DFT results

LaInO3 (lanthanum indate) in P63/mmc, No. 194, electron transport; r²SCAN+SOC; 300 K Seebeck coefficient when doped to 1e+18 carriers per cubic centimeter -377 μV K⁻¹; 300 K Seebeck coefficient when doped to 1e+19 carriers per cubic centimeter -189 μV K⁻¹; 300 K Seebeck coefficient when doped to 1e+20 carriers per cubic centimeter -60 μV K⁻¹